First-principles data

Compound  Symmetry  Method  Specific surface energy [J m-2]
Ga₂GeO₅(010)  P1̄  r2SCAN  0.92